DFT results

LiMgAs in Pnma by PET-OMAD-S (machine-learned potential) -> lowest optical phonon at the zone centre (negative if imaginary) 90.26 cm⁻¹
WRuIr2O8 in Cmmm by MACE-MPA-0 (machine-learned potential) -> lowest optical phonon at the zone centre (negative if imaginary) 126.6 cm⁻¹
Ba2ZrTiO6 in No. 225, under biaxial strain of +1.6% in the (110) plane, other dimensions fixed by GGA-PBEsol (remark: doubtful) -> lowest optical phonon at the zone centre (negative if imaginary) -45.14 cm⁻¹
LiAlS2 in No. 156, under biaxial strain of +1.5% in the (0001) plane by PET-OMat-S (machine-learned potential) -> lowest optical phonon at the zone centre (negative if imaginary) 92.01 cm⁻¹
2H-WS2 by optB88-vdW -> lowest optical phonon at the zone centre (negative if imaginary) 25.82 cm⁻¹
LaTaO4 in No. 115 by SevenNet-0 (machine-learned potential) -> lowest optical phonon at the zone centre (negative if imaginary) -157.1 cm⁻¹
Ru2Cl3Br3 in No. 38 by vdW-DF-C09 -> lowest optical phonon at the zone centre (negative if imaginary) 82.36 cm⁻¹
TaVO5 in No. 31, under biaxial strain of +1.6% in the (010) plane, other dimensions fixed by GGA-PBE -> lowest optical phonon at the zone centre (negative if imaginary) -28.87 cm⁻¹
Sc3SnGe in No. 221 by GGA-PBE -> lowest optical phonon at the zone centre (negative if imaginary) 37.30 cm⁻¹
Zn2SnGeO6 in No. 146 by GGA-PBEsol -> lowest optical phonon at the zone centre (negative if imaginary) 113.9 cm⁻¹
AlSiGeNbO8 in No. 119 by SevenNet-l3i5 (machine-learned potential) -> lowest optical phonon at the zone centre (negative if imaginary) -94.04 cm⁻¹
BaMg2Al2 in No. 8 by PET-OMat-S (machine-learned potential) -> lowest optical phonon at the zone centre (negative if imaginary) 62.79 cm⁻¹
In2SbAs in No. 156 by GGA-PBE -> lowest optical phonon at the zone centre (negative if imaginary) 33.28 cm⁻¹
BiSbSe2Te in No. 160 by LDA -> lowest optical phonon at the zone centre (negative if imaginary) 48.02 cm⁻¹
MnFePtPd in No. 47 by PET-OMat-S (machine-learned potential) (remark: not the ground state) -> lowest optical phonon at the zone centre (negative if imaginary) 101.2 cm⁻¹
NbAs in No. 109, under biaxial strain of -1.2% in the (001) plane by GGA-PBEsol -> lowest optical phonon at the zone centre (negative if imaginary) 150.9 cm⁻¹
SnGeSSe3, sheet by PET-OMat-S+D3(BJ) (machine-learned potential) -> lowest optical phonon at the zone centre (negative if imaginary) 66.08 cm⁻¹
cubic BaSnO3 by PET-OMAD-S (machine-learned potential) -> lowest optical phonon at the zone centre (negative if imaginary) 120.5 cm⁻¹
HfZrO4 in No. 115, under biaxial strain of +3% in the (100) plane, other dimensions fixed by r²SCAN -> lowest optical phonon at the zone centre (negative if imaginary) -80.30 cm⁻¹, mean electronic relative permittivity 4.839, long-wavelength refractive index (mean over directions) 2.200
Y2O3 in No. 167 by GGA-PBEsol -> lowest optical phonon at the zone centre (negative if imaginary) 151.8 cm⁻¹
Sr2BiTaO6 in No. 148, under biaxial strain of +3% in the (0001) plane by GGA-PBEsol -> lowest optical phonon at the zone centre (negative if imaginary) -28.16 cm⁻¹, mean electronic relative permittivity 5.650, long-wavelength refractive index (mean over directions) 2.377, birefringence (extraordinary less ordinary index) -0.086
rutile-type ZrO2 in No. 136 by r²SCAN -> lowest optical phonon at the zone centre (negative if imaginary) 117.4 cm⁻¹, mean electronic relative permittivity 4.670, long-wavelength refractive index (mean over directions) 2.161, birefringence (extraordinary less ordinary index) 0.130; vs experiment: ZrO2 (baddeleyite, P21/c): size of the birefringence 0.07 (greatest minus least index); ZrO2 (phase not stated): electronic permittivity 4.8 (from refractive index squared), refractive index 2.2 (average index)
L12 Fe3Ge by PW91 -> lowest optical phonon at the zone centre (negative if imaginary) 164.7 cm⁻¹
Ag2PdBr4 in No. 123 by GGA-PBE -> lowest optical phonon at the zone centre (negative if imaginary) -78.87 cm⁻¹